Computed values

free-standing α-Ga2O3 in the corundum structure (R-3c, (10-10) slab, thickness = 3 cation layers), pristine surface, indexed using lattice parameters 5.0, 5.0 and 13.4 Å | r²SCAN+rVV10 (remark: not checked against measurements; the film left that phase as it relaxed, and what it became depends on the search) | average Bader charge on the cations of cation plane 1, counting from the surface of higher vacuum energy 1.89 e | average Bader charge on the cations of cation plane 2, counting from the surface of higher vacuum energy 1.90 e | average Bader charge on the cations of cation plane 3, counting from the surface of higher vacuum energy 1.86 e
antipolar Pbca HfO2 (210) slab in vacuum (8 cation layers), 3 adsorbed H2O per face per 73 Å² surface unit cell, indices based on a 10.0 × 5.2 × 5.0 Å unit cell | r²SCAN+rVV10 (remark: not checked against measurements) | average Bader charge per cation in cation layer 1 from each surface, both sides averaged 2.64 e | average Bader charge per cation in cation layer 2 from each surface, both sides averaged 2.67 e | average Bader charge per cation in cation layer 3 from each surface, both sides averaged 2.66 e | average Bader charge per cation in cation layer 4 from each surface, both sides averaged 2.66 e